DFT results

Compound	Symmetry	Theory	ΔE_f [eV/atom]
GeRbS5Ta	P-1	r2SCAN+rVV10	-1.01